Calculated properties

Crystal & Symmetry & System & Theory & Remark & Result & experiment \\
\hline
Heusler ZrCo$_2$Al & - & - & PBEsol & - & length of lattice vector a 5.997 Å; theoretical density 7.271 g/cm³; mean distance to the closest neighbouring atom 2.597 Å; minimum nearest-neighbour distance 2.597 Å & a = 6.081 Å (L2_1 (Heusler)) \\
monoclinic Zr$_4$ZnO$_2$ & P2$_1$/m & neutral zirconium vacancy (V$_{\mathrm{Zr}}$) (3-fold site), 28-atom cell & HSEsol & - & near-Fermi-level density of states (DOS, window half-width ≈ 0.4 eV) 0.361 states/eV per atom & - \\
triclinic Zn$_4$HgSeTe$_4$ & P1 & - & Stillinger-Weber (force field) & - & polycrystalline shear wave velocity 1.877 km s⁻¹; elastic Debye temperature θ$_D$ 205.9 K & - \\
rock-salt TaC & Fm$\bar{3}$m & (0 0 1) slab, 6.7 Å film & rev-vdW-DF2 & - & near-Fermi-level density of states (DOS, window half-width ≈ 0.2 eV) 0.348 states/eV per atom & - \\
Ca3Pt7Al2 & C2/m & neutral Ca vacancy (16-fold site), 36-atom cell & BLYP & doubtful: a label or description may not fit the structure that was computed & near-Fermi-level density of states (DOS, window half-width ≈ 0.4 eV) 0.433 states/eV per atom & - \\
BaCa2LaNi & P4/mmm & neutral Ca-on-La antisite, 30-atom cell, from the pure elements & LDA & doubtful: it includes the strain energy of another functional's geometry & formation enthalpy 0.11 eV & - \\
tetragonal CdSiP$_2$ & I$\bar{4}$2d & iron-for-cadmium substitution (Fe$_{\mathrm{Cd}}$), 1 in 10 & PBEsol+U & - & computed largest gap near E$_F$ 1.152 eV; computed E$_{gap}$ (HOMO-LUMO) 1.152 eV & undoped CdSiP2 (chalcopyrite, I-42d): band gap = 2.2 eV (0 K) \\
Ti2NbB4 & Immm & - & r2SCAN & - & atomic volume 9.9 Å3/atom & - \\
NbAuAl & P-6m2 & - & r2SCAN & - & atomic volume 16.9 Å3/atom & - \\
tetragonal SrMnSi & P4/nmm & (1 0 0) slab, 7.9 Å film & HSE06 & doubtful: it includes the strain energy of another functional's geometry & surface energy 1.18 J m⁻² & - \\
monoclinic In$_5$GaAs$_2$Sb$_4$ & C2 & - & PBEsol & - & enthalpy of formation -0.10 eV atom⁻¹ & - \\
tetragonal Ti$_3$RuZn$_2$ & P4/mmm & - & MACE-MPA-0 (machine-learned potential) & - & lowest optical phonon frequency at Γ (imaginary shown as negative) 104.5 1/cm & - \\
CaPb$_2$Br$_6$ & - & neutral bromine vacancy (V$_{\mathrm{Br}}$) (next to 1 Ca and 2 Pb) in a sheet, 27-atom cell & r2SCAN & doubtful & EA 4.27 eV & - \\
ZrTi2AgN & P4/mmm & Hf substituting for Zr, 25% Hf & rev-vdW-DF2 & - & near-Fermi-level density of states (DOS, window half-width ≈ 0.4 eV) 0.811 states/eV per atom & - \\
Au2In & I4/mcm & - & PBEsol & without LO-TO splitting & highest optical phonon frequency at Γ 174 1/cm & - \\
rhombohedral Pt$_3$Ni & R$\bar{3}$m & - & PBEsol & - & near-Fermi-level density of states (DOS, window half-width ≈ 0.2 eV) 1.636 states/eV per atom; avg. Fermi velocity v$_F$ 3.343 10⁵ m/s; spin polarization near E$_F$ -26.50 %; largest atomic spin magnetic moment 0.758 Bohr magnetons & - \\